DFT results

PBEsol gives +2.2%-strained C-face 3C-SiC(111) terminated with H, NC and SiH<sub>3</sub> in a 1:1:1 ratio an E<sub>graft</sub> of 0.355 eV per site.